First-principles data

## low-density non-crystalline InGaZnO4 (mass density 5.24 g/cm³), O atom (bonded to 2 Ga and 1 Zn; 3.10 Å from the defect) at interstitial H (charge -1; as a hydroxyl; nearest metals Zn at 2.4 Å, Zn at 2.4 Å, Ga at 2.6 Å, In at 2.9 Å and In at 3.5 Å)
r²SCAN results
remark: such values missed their lab check; a learned potential made the glass; it may ionize in a larger cell; metals trap two of the electrons, and in HSE06 such forms are almost never as stable as charge +1
C_Q (e²qQ/h) of ¹⁷O: 5.72 MHz
EFG asymmetry parameter η: 0.24